First-principles data

| Formula | Symmetry | System | Method | Result |
|---|---|---|---|---|
| Y7Pd2Se2(010) surface | Imm2, No. 44 | film thickness 15.2 Å | DFT-r2SCAN | average distance from each atom to its closest neighbor 2.865 Å; film thickness (nucleus to nucleus) 13.71 Å; min. internuclear distance 2.718 Å |
| Sr2BiI | - | (11-20) film, about 10 Å thick (on the ordered crystal's own axes), with As for the outermost Bi | DFT-PBEsol | average distance from each atom to its closest neighbor 3.085 Å; out-of-plane distance between the outermost atoms 6.937 Å; substituent–host NN distance in the slab 2.945 Å |
| Ti2CoCu(110) surface | P4mm, No. 99 | film thickness 6.4 Å | DFT-r2SCAN | average distance from each atom to its closest neighbor 2.464 Å; film thickness (nucleus to nucleus) 4.348 Å; min. internuclear distance 2.373 Å |
| Y2RhGa3 | - | (10-10) film, about 14 Å thick (on the ordered crystal's own axes), with Pb for the outermost Ga | DFT-PBEsol | average distance from each atom to its closest neighbor 2.762 Å; out-of-plane distance between the outermost atoms 13.56 Å; substituent–host NN distance in the slab 3.026 Å |
| Sr4ZnIn3(110) surface | P4/mmm, No. 123 | film thickness 5.6 Å | DFT-r2SCAN | average distance from each atom to its closest neighbor 3.322 Å; film thickness (nucleus to nucleus) 3.306 Å; min. internuclear distance 3.172 Å |
| Pt5Ge2 | C2/c | (001) surface, 11.1 Å film | DFT-r2SCAN | average distance from each atom to its closest neighbor 2.425 Å; film thickness (nucleus to nucleus) 9.961 Å; min. internuclear distance 2.376 Å |
| CdAs2(100) surface | Pna21, No. 33 | film thickness 10.3 Å | DFT-r2SCAN | average distance from each atom to its closest neighbor 2.482 Å; film thickness (nucleus to nucleus) 8.253 Å; min. internuclear distance 2.406 Å |
| Zr3Ag5 | - | (110) film, about 7 Å thick, with Zn for the outermost Ag | DFT-PBEsol | average distance from each atom to its closest neighbor 2.789 Å; out-of-plane distance between the outermost atoms 4.776 Å; substituent–host NN distance in the slab 2.715 Å |
| Y2Hf2N3(001) surface | C2/m, No. 12 | film thickness 5.5 Å | DFT-r2SCAN | average distance from each atom to its closest neighbor 2.193 Å; film thickness (nucleus to nucleus) 3.599 Å; min. internuclear distance 2.081 Å |
| BaMg2P2O8 | P-3 | (10-11) surface, 8.0 Å film | DFT-HSE06 | average distance from each atom to its closest neighbor 1.680 Å; film thickness (nucleus to nucleus) 6.499 Å; min. internuclear distance 1.515 Å |
| MnC2O6 | R-3, No. 148 | two-dimensional structure, 2L | r²SCAN+rVV10 | average distance from each atom to its closest neighbor 1.349 Å; out-of-plane distance between the outermost atoms 7.205 Å; mean layer spacing 5.025 Å |
| ordered Ta1.5Nb0.5CN(11-20) surface | P-6m2, No. 187 | film thickness 4.5 Å | DFT-r2SCAN | average distance from each atom to its closest neighbor 2.093 Å; film thickness (nucleus to nucleus) 2.857 Å; min. internuclear distance 2.046 Å |
| PtTe(10-10) surface | P63/mmc, No. 194 | film thickness 3.7 Å | DFT-r2SCAN | average distance from each atom to its closest neighbor 2.745 Å; film thickness (nucleus to nucleus) 2.064 Å; min. internuclear distance 2.745 Å |
| Pd4AuSn(110) surface | C2/m, No. 12 | film thickness 7.1 Å | DFT-r2SCAN | average distance from each atom to its closest neighbor 2.696 Å; film thickness (nucleus to nucleus) 5.652 Å; min. internuclear distance 2.640 Å |
| SrSiO3(010) surface | Pna21, No. 33 | film thickness 11.3 Å | DFT-HSE06 | average distance from each atom to its closest neighbor 1.765 Å; film thickness (nucleus to nucleus) 9.367 Å; min. internuclear distance 1.577 Å |
| Ir4Pt5(110) surface | I4/mmm, No. 139 | film thickness 11.7 Å | DFT-r2SCAN | average distance from each atom to its closest neighbor 2.662 Å; film thickness (nucleus to nucleus) 9.769 Å; min. internuclear distance 2.595 Å |
| TiTaMnIr(110) surface | F-43m, No. 216 | film thickness 4.3 Å | DFT-PBEsol | average distance from each atom to its closest neighbor 2.458 Å; film thickness (nucleus to nucleus) 2.153 Å; min. internuclear distance 2.419 Å |
| Ti4CSb2 | - | (001)-cut slab, thickness: approx. 14 Å, indexing: ordered cell, substitution: Hf for outermost Ti | DFT-PBEsol | average distance from each atom to its closest neighbor 2.311 Å; out-of-plane distance between the outermost atoms 11.66 Å; substituent–host NN distance in the slab 2.116 Å |
| IrCo7 | R-3m | (11-20) surface, 5.1 Å film | DFT-PBEsol | average distance from each atom to its closest neighbor 2.347 Å; film thickness (nucleus to nucleus) 3.811 Å; min. internuclear distance 2.327 Å |
| Sr2SiO4(001) surface | Fddd, No. 70 | film thickness 9.7 Å | DFT-HSE06 | average distance from each atom to its closest neighbor 1.870 Å; film thickness (nucleus to nucleus) 7.979 Å; min. internuclear distance 1.633 Å |
| Hf5N4(10-11) surface | R-3m, No. 166 | film thickness 5.5 Å | DFT-r2SCAN | average distance from each atom to its closest neighbor 2.113 Å; film thickness (nucleus to nucleus) 5.139 Å; min. internuclear distance 2.017 Å |
| IrRh2Pt(11-20) surface | R-3m, No. 166 | film thickness 12.2 Å | DFT-r2SCAN | average distance from each atom to its closest neighbor 2.628 Å; film thickness (nucleus to nucleus) 10.75 Å; min. internuclear distance 2.551 Å |
| Y6GeTe3Se2(010) surface | C2/m, No. 12 | film thickness 6.2 Å | DFT-r2SCAN | average distance from each atom to its closest neighbor 2.876 Å; film thickness (nucleus to nucleus) 4.633 Å; min. internuclear distance 2.744 Å |
| φ-AgIn2 | I4/mcm | (100) surface, 13.6 Å film | DFT-r2SCAN | average distance from each atom to its closest neighbor 2.895 Å; film thickness (nucleus to nucleus) 12.31 Å; min. internuclear distance 2.829 Å |
| WSeTe | Pmmn, No. 59 | two-dimensional structure, 1-layer | r²SCAN+rVV10 | average distance from each atom to its closest neighbor 2.592 Å; out-of-plane distance between the outermost atoms 3.641 Å; lattice constant a 3.419 Å; unit-cell parameter b 5.909 Å |
| La2YNi(001) surface | Pnma, No. 62 | film thickness 9.4 Å | DFT-PBEsol | average distance from each atom to its closest neighbor 2.685 Å; film thickness (nucleus to nucleus) 7.483 Å; min. internuclear distance 2.559 Å |
| ScPtPdIn | F-43m | (110) surface, 6.9 Å film | DFT-r2SCAN | average distance from each atom to its closest neighbor 2.737 Å; film thickness (nucleus to nucleus) 4.971 Å; min. internuclear distance 2.659 Å |
| MgCu2GeSe4(100) surface | I-42m, No. 121 | film thickness 5.7 Å | DFT-HSE06 | average distance from each atom to its closest neighbor 2.371 Å; film thickness (nucleus to nucleus) 5.433 Å; min. internuclear distance 2.350 Å |
| MgAg2Cu | - | (100)-cut slab, approximately 10 Å in thickness, {110}-oriented in the parent tetragonal frame, gold in place of the outermost silver | DFT-PBEsol | average distance from each atom to its closest neighbor 2.746 Å; out-of-plane distance between the outermost atoms 8.336 Å; substituent–host NN distance in the slab 2.708 Å |
| Ag5Cu(010) surface | Cm, No. 8 | film thickness 8.5 Å | DFT-r2SCAN | average distance from each atom to its closest neighbor 2.678 Å; film thickness (nucleus to nucleus) 7.183 Å; min. internuclear distance 2.469 Å |
| Pt5Al(10-10) surface | P-62m, No. 189 | film thickness 8.3 Å | DFT-r2SCAN | average distance from each atom to its closest neighbor 2.578 Å; film thickness (nucleus to nucleus) 6.868 Å; min. internuclear distance 2.486 Å |
| Ti2GaN | - | (11-20)-cut slab, thickness: approx. 9 Å, indexing: ordered cell, substitution: Hf for outermost Ti | DFT-PBEsol | average distance from each atom to its closest neighbor 2.202 Å; out-of-plane distance between the outermost atoms 7.651 Å; substituent–host NN distance in the slab 2.014 Å |